DFT results

When Sc3Ru3ZnGa8 (Pm-3m) (pair in the far arrangement) is calculated with OFR2, the density of states within about 0.4 eV of the Fermi level is 0.405 states/eV per atom.
We ran MS-B86bl on bromine substituting for sulfur (4-fold site) in Rh3S8 (R-3) (1 out of 24) and found that its density of states within about 0.4 eV of the Fermi level is 0.241 states/eV per atom.
We ran r2SCAN on a neutral vacancy on the magnesium sublattice in MgLaSb2 (P4/nmm) (simulation box of 32 atoms) and found that its density of states within about 0.4 eV of the Fermi level is 0.339 states/eV per atom.
We ran HSE12 on ordered Ca2Ir2GaSi0.5Ge0.5 (I4mm) and found that its density of states within about 0.4 eV of the Fermi level is 0.319 states/eV per atom.
We ran PBEsol on YPd3Ga4 (P4/mmm) and found that its density of states within about 0.4 eV of the Fermi level is 0.470 states/eV per atom.
We ran HSE06 on a neutral Cu vacancy (16-fold site) in Cu5Sn (F-43m) (24-atom cell) and found that its density of states within about 0.4 eV of the Fermi level is 0.334 states/eV per atom.
When a neutral vacancy on the magnesium sublattice in MgTiPdIn (P4mm) (simulation box of 32 atoms) is calculated with r2SCAN+SOC, the density of states within about 0.4 eV of the Fermi level is 0.736 states/eV per atom.
When Sc4Te4Se (C2/m) is calculated with HSE06, the density of states within about 0.4 eV of the Fermi level is 0.353 states/eV per atom.